{"formula": "gaseous LaHCl2", "case": "name: dichlorohydridolanthanum", "xc": "ωB97M-V//ωB97X-D3(BJ)", "ΔE for cation relaxation from the neutral equilibrium structure [eV]": -0.74, "energy of the relaxed anion relative to the anion at the neutral geometry [eV]": -0.08}
{"formula": "gaseous Fe(CO)4(NCMe)", "case": "name: (acetonitrile)tetracarbonyliron", "xc": "ωB97M-V//ωB97X-D3(BJ)", "ΔE for cation relaxation from the neutral equilibrium structure [eV]": -0.87}
{"formula": "gaseous Sn(acac)2", "case": "name: bis(acetylacetonato)tin", "xc": "ωB97M-V//ωB97X-D3(BJ)", "ΔE for cation relaxation from the neutral equilibrium structure [eV]": -0.91}
{"formula": "gaseous GaMe(OEt)", "case": "name: ethoxo(methyl)gallium", "xc": "ωB97M-V//ωB97X-D3(BJ)", "ΔE for cation relaxation from the neutral equilibrium structure [eV]": -1.18, "energy of the relaxed anion relative to the anion at the neutral geometry [eV]": -0.40}
{"formula": "gaseous c-C5F8", "case": "name: octafluorocyclopentene", "xc": "ωB97M-V//ωB97X-D3(BJ)", "ΔE for cation relaxation from the neutral equilibrium structure [eV]": -0.51}
{"formula": "gaseous MoF2(OH)", "case": "name: difluoro(hydroxo)molybdenum", "xc": "ωB97M-V//ωB97X-D3(BJ)", "ΔE for cation relaxation from the neutral equilibrium structure [eV]": -0.67}
{"formula": "gaseous WO2I", "case": "name: iododioxotungsten", "xc": "ωB97M-V//ωB97X-D3(BJ)", "ΔE for cation relaxation from the neutral equilibrium structure [eV]": -0.44}
{"formula": "gaseous Al(vinyl)Cl", "case": "name: chloro(vinyl)aluminium", "xc": "ωB97M-V//ωB97X-D3(BJ)", "ΔE for cation relaxation from the neutral equilibrium structure [eV]": -0.90, "energy of the relaxed anion relative to the anion at the neutral geometry [eV]": -0.49}
{"formula": "gaseous PFBr", "case": "name: bromofluorophosphorus", "xc": "ωB97M-V//ωB97X-D3(BJ)", "ΔE for cation relaxation from the neutral equilibrium structure [eV]": -0.22, "energy of the relaxed anion relative to the anion at the neutral geometry [eV]": -0.23}
{"formula": "gaseous GeMe3(NSi2H6)", "case": "name: (disilylamino)trimethylgermane", "xc": "ωB97M-V//ωB97X-D3(BJ)", "ΔE for cation relaxation from the neutral equilibrium structure [eV]": -0.51}
{"formula": "gaseous RhOI", "case": "name: iodooxorhodium", "xc": "ωB97M-V//ωB97X-D3(BJ)", "remark": "a ground state's spin is unsure; spin-contaminated", "ΔE for cation relaxation from the neutral equilibrium structure [eV]": -0.07}
{"formula": "gaseous GeFI3", "case": "name: fluorotriiodogermane", "xc": "ωB97M-V//ωB97X-D3(BJ)", "ΔE for cation relaxation from the neutral equilibrium structure [eV]": -0.49, "energy of the relaxed anion relative to the anion at the neutral geometry [eV]": -1.03}
{"formula": "gaseous ReO3Me", "case": "name: methyltrioxorhenium", "xc": "ωB97M-V//ωB97X-D3(BJ)", "cation relaxation energy (E_rearranged − E_neutral geometry) [eV]": -1.78, "energy of the relaxed anion relative to the anion at the neutral geometry [eV]": -0.41}
{"formula": "gaseous Zr(NH2)2(NMe2)", "case": "name: diamido(dimethylamido)zirconium", "xc": "ωB97M-V//ωB97X-D3(BJ)", "ΔE for cation relaxation from the neutral equilibrium structure [eV]": -0.13}
{"formula": "gaseous Ta(SH)", "case": "name: (sulfanyl)tantalum", "xc": "ωB97M-V//ωB97X-D3(BJ)", "remark": "a ground state's spin is unsure", "ΔE for cation relaxation from the neutral equilibrium structure [eV]": -0.03, "energy of the relaxed anion relative to the anion at the neutral geometry [eV]": -0.07}
{"formula": "gaseous AlCl(NMe3)", "case": "name: chloro(trimethylamine)aluminium", "xc": "ωB97M-V//ωB97X-D3(BJ)", "ΔE for cation relaxation from the neutral equilibrium structure [eV]": -0.49}
{"formula": "gaseous InBr", "case": "name: indium monobromide", "xc": "ωB97M-V//ωB97X-D3(BJ)", "ΔE for cation relaxation from the neutral equilibrium structure [eV]": -0.01, "energy of the relaxed anion relative to the anion at the neutral geometry [eV]": -0.12}
{"formula": "gaseous SiH2(nBu)", "case": "name: butyldihydridosilicon", "xc": "ωB97M-V//ωB97X-D3(BJ)", "ΔE for cation relaxation from the neutral equilibrium structure [eV]": -1.28, "energy of the relaxed anion relative to the anion at the neutral geometry [eV]": -0.60}
{"formula": "gaseous AlH2(NMe3)", "case": "name: dihydrido(trimethylamine)aluminium", "xc": "ωB97M-V//ωB97X-D3(BJ)", "ΔE for cation relaxation from the neutral equilibrium structure [eV]": -0.92}
{"formula": "gaseous ReOBr", "case": "name: bromooxorhenium", "xc": "ωB97M-V//ωB97X-D3(BJ)", "ΔE for cation relaxation from the neutral equilibrium structure [eV]": -0.04, "energy of the relaxed anion relative to the anion at the neutral geometry [eV]": -0.25}
{"formula": "gaseous CoCl(tmeda)", "case": "name: chloro(tetramethylethylenediamine)cobalt", "xc": "ωB97M-V//ωB97X-D3(BJ)", "remark": "an electronic state is unsure", "ΔE for cation relaxation from the neutral equilibrium structure [eV]": -0.21}
{"formula": "gaseous SeCl(NMe2)", "case": "name: chloro(dimethylamido)selenium", "xc": "ωB97M-V//ωB97X-D3(BJ)", "ΔE for cation relaxation from the neutral equilibrium structure [eV]": -0.61}
{"formula": "gaseous SnHEt3", "case": "name: triethylhydridotin", "xc": "ωB97M-V//ωB97X-D3(BJ)", "ΔE for cation relaxation from the neutral equilibrium structure [eV]": -0.90}
{"formula": "gaseous MnCl(CO)2", "case": "name: dicarbonylchloromanganese", "xc": "ωB97M-V//ωB97X-D3(BJ)", "ΔE for cation relaxation from the neutral equilibrium structure [eV]": -0.56}
{"formula": "gaseous Si(NEt2)", "case": "name: (diethylamido)silicon", "xc": "ωB97M-V//ωB97X-D3(BJ)", "ΔE for cation relaxation from the neutral equilibrium structure [eV]": -0.26}
{"formula": "gaseous ZrF2(OH)2", "case": "name: difluorodihydroxozirconium", "xc": "ωB97M-V//ωB97X-D3(BJ)", "ΔE for cation relaxation from the neutral equilibrium structure [eV]": -0.91}
{"formula": "gaseous Se(SiH3)", "case": "name: (silyl)selenium", "xc": "ωB97M-V//ωB97X-D3(BJ)", "ΔE for cation relaxation from the neutral equilibrium structure [eV]": -0.21, "energy of the relaxed anion relative to the anion at the neutral geometry [eV]": -0.18}
{"formula": "gaseous Mo(EtCp)(CO)", "case": "name: carbonyl(ethylcyclopentadienyl)molybdenum", "xc": "ωB97M-V//ωB97X-D3(BJ)", "ΔE for cation relaxation from the neutral equilibrium structure [eV]": -0.32}
{"formula": "gaseous Si(CF3)4", "case": "name: tetrakis(trifluoromethyl)silane", "xc": "ωB97M-V//ωB97X-D3(BJ)", "remark": "the ion is at best metastable", "ΔE for cation relaxation from the neutral equilibrium structure [eV]": -1.18}
{"formula": "gaseous ScCl", "case": "name: scandium monochloride", "xc": "ωB97M-V//ωB97X-D3(BJ)", "remark": "a ground state's spin is unsure; spin-contaminated; not a one-electron transition, so may not be a spectrum's first strong band", "ΔE for cation relaxation from the neutral equilibrium structure [eV]": -0.01}
{"formula": "gaseous AsH2(OtBu)", "case": "name: (tert-butoxy)arsine", "xc": "ωB97M-V//ωB97X-D3(BJ)", "remark": "the ion is at best metastable", "ΔE for cation relaxation from the neutral equilibrium structure [eV]": -0.95}
{"formula": "gaseous LaF", "case": "name: lanthanum monofluoride", "xc": "ωB97M-V//ωB97X-D3(BJ)", "remark": "spin-contaminated; not a one-electron transition, so may not be a spectrum's first strong band", "ΔE for cation relaxation from the neutral equilibrium structure [eV]": -0.05}